| Compound | Space group | Case | Functional | Remark | Result |
|---|---|---|---|---|---|
| CrFeO3 | #148 | neutral Cr vacancy, vs. pure elements, 40 atoms/cell | DFT (PBEsol) | doubtful | defect formation energy 4.3 eV |
| LaSO (110) surface | #64 | 13.4 Å thick layer | r2SCAN meta-GGA | - | surface energy γ 1.0 J/m2 |
| rocksalt indium monotelluride | - | - | rVV10 | - | density of states N(E) averaged over approximately E_F ± 0.2 eV 0.520 states/eV per atom |
| Ga2Al3As5 | - | film with its surfaces parallel to the (100) planes, thickness ≈ 8 Å, indexed as {110} in the underlying cubic cell, Sb substituted for the outermost As | vdW-DF | - | computed E_g 0.8 eV |
| Cu2InGaSe4 | I-4 | Cd substituting for Ga, 1 in 4 | DFT (PBE) | - | substitutional energy 0.4 eV |
| PbSiGe2 | R3m | Sn substituting for Pb, 1 in 7 | DFT-LDA | - | density of states N(E) averaged over approximately E_F ± 0.4 eV 0.099 states/eV per atom |
| NbNiSi | #216 | - | DFT (PBEsol) | doubtful: it includes the strain energy of another functional's geometry | ΔH_f -0.4 eV per atom |
| InGaSe2 | #187 | Si replacing Ga, substitution level 1/8 | PBE+D3(BJ) | doubtful | total magnetic moment per cell 0.104 μ_B; maximum atom-resolved spin moment 0.009 μ_B |
| orthorhombic PtSi | Pnma | (010) surface, 3.6 Å film | DFT (PBE) | doubtful: it includes the strain energy of another functional's geometry | surface energy γ 1.1 J/m2 |
| AlPS2Se2 | #81 | neutral interstitial P, vs. pure elements, 24 atoms/cell | SevenNet-l3i5 (machine-learned potential) | doubtful: it includes the strain energy of another functional's geometry | defect formation energy 1.0 eV |
| FeNiB2 | - | film with its surfaces parallel to the (010) planes, slab thickness of about 9 Å, indexed in the ordered cell, Fe atoms nearest the surface replaced with Co | DFT (PBE) | - | workfunction 5.1 eV |
| SnGeTe2 (010) surface | #8 | 8.5 Å thick layer | CHGNet 0.3.0 (machine-learned potential) | - | surface energy γ 0.1 J/m2 |
| HfTiO4 (hafnium titanate) | #31 | (100) surface, 3.9 Å thick layer | vdW-DF-cx | - | valence band maximum below the vacuum level 7.7 eV |
| Cd2SSe | #123 | - | DFT (PBEsol) | - | volume per atom 21 Å^3/atom |
| WGeSi | Fmm2 | (010) surface, 20.9 Å film | DFT-LDA | doubtful: it includes the strain energy of another functional's geometry | surface energy γ 2.3 J/m2 |
| CsRbH2 | R-3m | - | RPBE | doubtful | electron effective mass m* 0.50 m₀ |